DFT results

DFT-r2SCAN predicts that the (101) face of RuCo₂ScC (P4/mmm) (top layer ScCoC, then CoRu) has an E_vac − EF of 3.42 eV. DFT-r2SCAN gives the (111) face of IrCoTaMg (F-43m) (top layer half a layer of Co, then Ta) an E_vac − EF of 3.86 eV.